Simulation summary

According to DFT-PBEsol, Au2RbPSe4 (No. 23) has a softest optical mode frequency at q = 0 (negative if unstable) of 11.61 cm-1.
At the r2SCAN+D3(BJ) level, C9H8INO2S (No. 2) (at p = 6 GPa) shows a softest optical mode frequency at q = 0 (negative if unstable) of 59.62 cm-1.